We ran MACE-MPA-0 (machine-learned potential) on Pb2AlTaO6 [P4/mmm] and found that its formation energy per atom is -2.35 eV per atom.
When D022 tantalum trialuminide [#139] ((100) biaxial strain, ε = -0.5%) is calculated with EAM (force field), the strain energy is -0.186 meV per atom and the average in-plane stress (tensile positive) is 0.371 GPa.
When Mn2CoIn [#216] (biaxially strained by -1.5% in the (111) plane, cell otherwise fixed) is calculated with GGA-PBEsol (remark: not the ground state), the electronic density of states near the Fermi level (within about 0.2 eV) is 1.056 states/eV per atom, the average v_F is 2.296 10⁵ m/s, the spin polarization around the Fermi energy is -44.86 %, the maximum site-projected spin moment is 3.244 μ_B, the strain energy is 6.390 meV per atom and the average in-plane stress (tensile positive) is -4.815 GPa.
We ran r2SCAN meta-GGA on Ag2InGaO4 [Pmma] and found that its harmonic mean of the directional hole effective masses is 0.885 mₑ.
When Ba4Hf3O10 [#139] is calculated with r2SCAN meta-GGA, the lattice parameter a is 4.175 Å, the c-axis length is 30.16 Å, the crystal density is 7.862 g/cm3, the mean NN distance is 2.253 Å, the d_min(Ba–first shell) is 2.655 Å and the d_max from Ba to its first coordination shell is 2.965 Å.
We ran PBE0 on Ge5C3 [#121] (cell parameters taken from Si5C3) and found that its calculated direct band gap is 1.587 eV.
When Hf2ZrS6 [#8] is calculated with GGA-PBEsol (remark: doubtful), the direction-averaged optical dielectric constant is 11.05 and the static refractive index n(0) averaged over directions is 3.324.
When NbVRuC [P-3m1] is calculated with GGA-PBEsol, the elastic stiffness c33 is 484.1 GPa, the elastic stiffness c44 is 41.71 GPa, the Voigt-Reuss-Hill Poisson ratio ν_VRH is 0.363, the longitudinal sound speed in the polycrystalline material is 6.513 km/s, the transverse acoustic velocity v_T in polycrystalline form is 3.016 km/s and the Debye characteristic temperature from elastic data is 437.5 K.